ωB97X-D3(BJ) predicts that the saddle point for the gas-phase SiH<sub>2</sub>I<sub>2</sub> + (CH<sub>3</sub>)<sub>3</sub>CNH<sub>2</sub> → SiH<sub>2</sub>INHC(CH<sub>3</sub>)<sub>3</sub> + HI protonolysis reaction (S = 0 pathway) has an imaginary frequency ν‡ (absolute value) of 452 cm^-1 and a q<sub>Hirshfeld</sub> (first reactant fragment) of -0.15 e.

ωB97X-D3(BJ) predicts that the gas-phase insertion transition state [SiH(CH<sub>3</sub>)<sub>3</sub>···SiCl<sub>2</sub>]‡ leading to CH<sub>3</sub>SiH(CH<sub>3</sub>)SiCl<sub>2</sub>CH<sub>3</sub> (S = 0 pathway) has an imaginary frequency ν‡ (absolute value) of 380 cm^-1 and a q<sub>Hirshfeld</sub> (first reactant fragment) of 0.12 e.

B3LYP-D4/C-PCM predicts that transition state 2 of the aqueous-phase Y(OH)<sub>2</sub>(H<sub>2</sub>O)-OY(OH)<sub>2</sub>(H<sub>2</sub>O) + HF reaction (Y–O scission, cluster model of Y<sub>2</sub>O<sub>3</sub>) (3 further explicit waters, etchant at 1 mol/L, a path on which the metal first binds the new group; at this point: Y-O breaks) has an imaginary frequency (absolute value) of 108 cm^-1.

ωB97X-D3(BJ) predicts that the transition state of the gas-phase reaction Hf(CH3)2Cp2 + cyclo[OSiH2OSiH2OSiH2OSiH2] → Hf(OSiH2OSiH2OSiH2OSiH2(cyclo[CHCHCHCHCH]))(CH3)2Cp (singlet path; second reactant: a molecular model of a siloxane ring of four Si; surface modeled: silica) (remark: another of the model's groups binds in the highest saddle, which may lie too low) has an imaginary frequency ν‡ (absolute value) of 52 cm^-1, a d(Hf–Si) of the additional bond between the reactants of 2.95 Å, a Hf-Si MBO (additional reactant–reactant bond) of 0.21, a d(Hf–H) of the additional bond between the reactants of 2.29 Å, a Hf-H MBO (additional reactant–reactant bond) of 0.15 and a d(C–Si) of the additional bond between the reactants of 2.56 Å.

B3LYP-D4/C-PCM gives the first TS of the aqueous GaF<sub>2</sub>(H<sub>2</sub>O)-OGa(OH)<sub>2</sub>(H<sub>2</sub>O) + HF reaction (Ga-O bond breaking, cluster model of Ga<sub>2</sub>O<sub>3</sub>) (3 further explicit waters, etchant at 1 mol/L, a path on which the metal first binds the new group; at this point: Ga-F forms and H transfer) an imaginary frequency (absolute value) of 56 cm^-1 and an angle between the forming bond and the leaving-group bond of 89 deg.

ωB97X-D3(BJ) gives the transition state of the gas-phase protolysis Ni(CH2CHCH2)Cp + H2O2 → Ni(OOH)Cp + CH3CHCH2 (singlet path) an imaginary frequency ν‡ (absolute value) of 1310 cm^-1 and a q<sub>Hirshfeld</sub> (first reactant fragment) of 0.02 e.

ωB97X-D3(BJ) predicts that the saddle point for the gas-phase GeCl<sub>4</sub> + CH<sub>3</sub>SH → GeCl<sub>3</sub>SCH<sub>3</sub> + HCl protonolysis reaction (S = 0 pathway) has an imaginary frequency ν‡ (absolute value) of 593 cm^-1 and a q<sub>Hirshfeld</sub> (first reactant fragment) of -0.31 e.

ωB97X-D3(BJ) predicts that the transition state of the gas-phase reaction CoCp(CO)2 + SiF(OSiH3)3 → CoF(CO)2 + Si(OSiH3)3(cyclo[CHCHCHCHCH]) (singlet path, step 1 of 2; second reactant: a molecular model of a fluoride; surface modeled: silica) (remark: another of the model's groups binds in the highest saddle, which may lie too low) has an imaginary frequency ν‡ (absolute value) of 43 cm^-1 and a q<sub>Hirshfeld</sub> (first reactant fragment) of 0.46 e.

ωB97X-D3(BJ) gives the transition state for the oxidative addition reaction IrCl3 + H2O → IrH(OH)Cl3 in the gas phase (triplet pathway) an imaginary frequency ν‡ (absolute value) of 1238 cm^-1, a q<sub>Hirshfeld</sub> (first reactant fragment) of -0.07 e and a net spin population on the first reactant fragment of 1.80.

B3LYP-D4/C-PCM predicts that the saddle point for breaking the Zr-O bond of the Zr(OH)<sub>2</sub>F-OZr(OH)<sub>3</sub> cluster (ZrO<sub>2</sub> model) by the OH⁻ anion in water (3 further explicit waters, etchant at 1 mol/L, hydrolysis; at this point: Zr-O breaks) has an imaginary frequency (absolute value) of 91 cm^-1.

B3LYP-D4/C-PCM gives the first transition state in the aqueous cleavage of the Zn-O bond of Zn(OH)(H2O)2-OSn(OH)3 (a cluster model of an oxide of In, Ga, Zn or Sn, such as IGZO or ITO) by HF with H3O⁺ (3 further explicit waters, etchant at 1 mol/L, its parts already together, a path on which the metal first binds the new group; at this point: Zn-F forms) an imaginary frequency (absolute value) of 91 cm^-1 and an angle between the forming bond and the leaving-group bond of 84 deg.

ωB97X-D3(BJ) predicts that the saddle point for the gas-phase Sn(NH<sub>2</sub>)Cl<sub>3</sub> + NH<sub>3</sub> → Sn(NH<sub>2</sub>)<sub>2</sub>Cl<sub>2</sub> + HCl protonolysis reaction (S = 0 pathway) has an imaginary frequency ν‡ (absolute value) of 358 cm^-1 and a q<sub>Hirshfeld</sub> (first reactant fragment) of -0.12 e.

ωB97X-D3(BJ) gives the transition state of the gas-phase addition Mo((CH3)3CN)2Cl2 + SiH4 → MoH(SiH3NC(CH3)3)((CH3)3CN)Cl2 (S = 0 pathway) an imaginary frequency ν‡ (absolute value) of 244 cm^-1, a d(Mo–Si) of the additional bond between the reactants of 2.82 Å, a Mo-Si MBO (additional reactant–reactant bond) of 0.22 and a q<sub>Hirshfeld</sub> (first reactant fragment) of 0.12 e.

ωB97X-D3(BJ) gives the transition state of the gas-phase ligand exchange TaH(CH3O)4 + SiH4 → TaH2(CH3O)3 + SiH3OCH3 (singlet path) an imaginary frequency ν‡ (absolute value) of 110 cm^-1, a d(Ta–Si) of the additional bond between the reactants of 2.95 Å, a Ta-Si MBO (additional reactant–reactant bond) of 0.26 and a q<sub>Hirshfeld</sub> (first reactant fragment) of 0.10 e.

ωB97X-D3(BJ) gives the transition state of the gas-phase protolysis Hf(CH3O)4 + CH3CH2OH → Hf(CH3CH2O)(CH3O)3 + CH3OH (singlet path) an imaginary frequency ν‡ (absolute value) of 856 cm^-1 and a q<sub>Hirshfeld</sub> (first reactant fragment) of -0.02 e.

ωB97X-D3(BJ) predicts that the transition state of the gas-phase oxidative addition IrCp + NH3 → IrH(NH2)Cp (on the triplet potential energy surface) has an imaginary frequency ν‡ (absolute value) of 1311 cm^-1, a q<sub>Hirshfeld</sub> (first reactant fragment) of -0.06 e and a net spin population on the first reactant fragment of 1.63.

ωB97X-D3(BJ) gives the transition state of the gas-phase ligand exchange NbBr5 + BCl3 → NbBr4Cl + BBrCl2 (singlet path, step 1 of 2) an imaginary frequency ν‡ (absolute value) of 106 cm^-1 and a q<sub>Hirshfeld</sub> (first reactant fragment) of 0.05 e.

ωB97X-D3(BJ) predicts that the transition state of the gas-phase abstraction Ni(Me-amd)2 + OH → Ni(CH3NC(CH2)NCH3)(Me-amd) + H2O (doublet path; Me-amd: N,N'-dimethylacetamidinate) has an imaginary frequency ν‡ (absolute value) of 1303 cm^-1, a d(Ni–O) of the additional bond between the reactants of 2.07 Å, a Ni-O MBO (additional reactant–reactant bond) of 0.47, a q<sub>Hirshfeld</sub> (first reactant fragment) of 0.16 e and a net spin population on the first reactant fragment of 0.90.

ωB97X-D3(BJ) predicts that the transition state for protolytic elimination of HF from RhF<sub>6</sub> + (CH<sub>3</sub>)<sub>3</sub>CNH<sub>2</sub> to form Rh((CH<sub>3</sub>)<sub>3</sub>CNH)F<sub>5</sub> in the gas phase (on the quartet potential energy surface) has an imaginary frequency ν‡ (absolute value) of 176 cm^-1, a q<sub>Hirshfeld</sub> (first reactant fragment) of -0.35 e and a net spin population on the first reactant fragment of 2.06.

ωB97X-D3(BJ) gives the saddle point for the gas-phase NbCl<sub>5</sub> + PH<sub>3</sub> → Nb(PH<sub>2</sub>)Cl<sub>4</sub> + HCl protonolysis reaction (S = 0 pathway) an imaginary frequency ν‡ (absolute value) of 764 cm^-1 and a q<sub>Hirshfeld</sub> (first reactant fragment) of -0.06 e.